Simulation summary

When Rh substituting for Ga (Rh_{Ga}) in indium gallium zinc oxide InGaZnO₄ (P2/m) (cation-ordered cell, minimum-energy defect configuration for every charge state) is calculated with DD-r2SCAN (remark: not checked against measurements), the relaxation volume in charge state 0 is 4.8 Å3. When interstitial O in rutile SnO2 (P42/mnm) (in its lowest form at each charge) is calculated with DFT-HSE06 (remark: not checked against measurements), the trace of the relaxation volume tensor for q = +1, EF at the VBM is 8.9 Å3 and the ΔV_rel (q = +1, EF = EC) is 17.7 Å3. We ran DFT-HSE06 on a complex of a F interstitial and a H interstitial (Fᵢ–Hᵢ) in baddeleyite (ZrO₂) (ground-state configuration in each charge state) (remark: not checked against measurements) and found that its trace of the relaxation volume tensor for q = +1, EF at the VBM is 1.6 Å3 and its ΔV_rel (q = +1, EF = EC) is 1.1 Å3. We ran DFT-r2SCAN on a complex of Al substituting for Hf and F substituting for O (Al_{Hf}–F_{O}) in hafnium zirconium oxide HfZrO₄ (Pc) (chemically ordered alloy, most stable configuration at every charge state) (remark: not checked against measurements) and found that its trace of the relaxation volume tensor for q = -1, EF at the VBM is 0.9 Å3 and its ΔV_rel (q = -1, EF = EC) is -1.1 Å3.